Simulation summary

r2SCAN with HSE06 band edges predicts that a Sm dopant on a Cu site in tetragonal Cu₃Ga₃SiSe₈ in P-4 (crystallographic site 1a located at 0, 0, 0) (remark: further charges may be stable) has a luminescence band width at room temperature for capture of a hole by the defect with charge 0 of 0.40 eV. r2SCAN with HSE06 band edges gives In on the Ti site in orthorhombic In₂TiO₅ in Pnma a spectral width of the emission at room temperature (e⁻ capture, initial q = 0) of 0.61 eV. r2SCAN with HSE06 band edges gives a Mn dopant on an In site in rhombohedral In₆MoO₁₂ in R-3 (remark: further charges may be stable) a luminescence band width at room temperature for capture of a hole by the defect with charge 0 of 0.64 eV. r2SCAN with HSE06 band edges gives Mg on Dy's site in DyMoO4Cl in C2/m a spectral width of the emission at room temperature (e⁻ capture, initial q = 0) of 0.68 eV.